Computed values

bare GaN (10-10) substrate, Cl atom (bonded to N of the surface) of reacted Cl2 (split into Cl (on N) and Cl (on Ga)), 1.01 nm⁻² coverage; r2SCAN+rVV10 (remark: other products may be lower); bond length Cl-N (to the surface): 1.78 Å; height above the adsorbate-free surface's top heavy atom: 1.5 Å